Computed values

## otherwise uncovered (110) surface of GaAs, reaction AsH3(g) + Cl* → AsH2* + HCl(g) (exchange with a surface group; the molecule's H atom bonds to the surface group's Cl atom, and the rest of the molecule stays on the surface) at a surface Ga atom, co-adsorbed H on an adjacent As, slab supercell with 1.35 nm² surface area per side
r2SCAN+rVV10 results
Bader charge of the reacting Ga atom at the transition state: 0.80 e
Bader charge of the reacting Cl atom at the transition state: -0.45 e
Bader charge of the reacting As atom at the transition state: 0.23 e
Bader charge of the reacting H atom at the transition state: 0.31 e